DFT results

With PBEsol (partly with r2SCAN force constants) + T-matrix and Boltzmann transport, we obtain for tungsten replacing germanium (WGe) in rutile GeO2 (charge +2, no free-carrier scattering, 1e20 defects/cm³, averaged over directions) (remark: the same calculation in r2SCAN missed its lab check on dopants that give free carriers; rough, as a distortion around the defect is nearly unstable) a lattice thermal conductivity at 300 K (with only the defect's mass change) of 35.0 W/(m K).
Calculations on the reaction Al(CH3)3* → Al(CH3)2* + CH3* on Al-terminated RuAl(100) precovered with 6.5 CH3 per nm² (1.07 nm² cell) with r2SCAN+rVV10//rev-vdW-DF2 (remark: the same calculation in rev-vdW-DF2 missed its lab check on clean surfaces' barriers; the layer rearranges into a higher form than its reference, and a lower one may exist; an adsorbed state may be short-lived; only an estimate, as no saddle converged) yield a reverse activation barrier from the separately adsorbed products of 0.79 eV.
Calculations on the titanium-boron pair (TiMg–BMg) in MgO (charge -1, Cs symmetry) with r²SCAN yield a bond length B-O (at the defect) of 1.374 Å and a net spin moment of 2 μB.
With r2SCAN+rVV10//rev-vdW-DF2, we obtain for CH3OH on Al-terminated Ni2Al3(10-11) (remark: the same calculation in rev-vdW-DF2 missed its lab check on binding energies) a harmonic free energy of adsorption at 10 Pa (200 °C) of 0.15 eV, a harmonic free energy of adsorption at 10 Pa (300 °C) of 0.38 eV and a harmonic free energy of adsorption at 10 Pa (400 °C) of 0.61 eV.
Calculations on an O atom (bonded to 1 In and 2 Ga; 3.32 Å from the defect) at interstitial H (charge -1; as H on metal; nearest metals Ga at 1.6 Å, In at 2.5 Å, In at 2.8 Å, In at 3.0 Å and Ga at 3.2 Å) in amorphous In-Ga oxide (In:Ga = 2:1) with HSE06 on r2SCAN geometries (remark: such values missed their lab check; a learned potential made the glass; usually not the lowest form at this charge) yield a quadrupole coupling C_Q of ¹⁷O of 5.43 MHz.
Calculations on the gas-phase ligand exchange Rh(EtCp)(cod) + Al(CH3)3 → Rh(CH3)(cod) + Al(EtCp)(CH3)2 (cod: 1,5-cyclooctadiene) with ωB97M-V//ωB97X-D3(BJ) yield a Eckart tunneling factor at the highest transition state (100 °C) of 1, a Eckart tunneling factor at the highest transition state (200 °C) of 1, a Eckart tunneling factor at the highest transition state (300 °C) of 1 and a Eckart tunneling factor at the highest transition state (400 °C) of 1.
Calculations on atomic indium at the coherent boundary between (111)-oriented Cu and two-layer h-BN (one solute atom per 0.66 nm², matched at 1:1 surface cells, rotated by 0°, BN strained by 0.7% and 0.7%) with rev-vdW-DF2 (remark: not checked against measurements; an idealized interface, with no sites tried inside the BN) yield a segregation energy from a substitutional site in bulk Cu (negative if bound) (most stable site) of -0.81 eV.
Calculations on the vacancy-nitrogen pair (VSc–NO) in cubic Sc2O3 (space group Ia-3, No. 206) (charge 0, C1 symmetry) with r²SCAN yield a bond length N-O (at the defect) of 1.257 Å and a net spin moment of 2 μB.
With r2SCAN on r2SCAN+rVV10 geometries, we obtain for an F atom (in F2Si; bonded to Si; one of 2 alike) of reacted SiF2 (turned into F2HOSi (with OH from the slab, on Si)) on OH/H-terminated Si(100)-(2×1) (one of each per dimer, all OH on the same side of the dimer row) (coverage 0.85 per nm²) (remark: the surface is metastable, as it has a lower form; other products may be lower) a Bader charge of F (ground state) of -0.85 e, a Bader charge of F (with the core hole, counting its charge) of -0.04 e, an adsorbate's gain of Bader electrons with the core hole (which overstates the charge transfer) of 0.59 and a range of the initial-state F 1s shifts over the like atoms (highest less lowest) of 0.27 eV.
Calculations on Sn diffusion in bulk fcc Ir with PBEsol (remark: the same calculation in r2SCAN missed its lab check) yield a migration barrier of the pair of substitutional Sn and a vacancy on Ir sites of 2.80 eV.
Calculations on scission of Zr(C2H5)I3* into ZrI3* and C2H5* on Al-terminated ZrAl3 (110) in the D0₂₃ (ZrAl3-type) structure with optB88-vdW//rev-vdW-DF2 (remark: the same calculation in rev-vdW-DF2 missed its lab check) yield an activation barrier from the adsorbed reactant of 0.54 eV.
With PBE0-D3(BJ)//ωB97X-D3(BJ), we obtain for the entrance-channel complex of the gas-phase SnCl2 + SiH2I2 → SnClI + SiH2ClI exchange reaction (singlet) (remark: not checked against measurements) an enthalpy at 298 K relative to the separated reactants of -36.5 kJ/mol.